DFT (PBE) gives a nanosheet of GaIn$_2$AlSe$_4$ (remark: doubtful) an E$_{vac}$ − E$_{CBM}$ of 4.38 eV.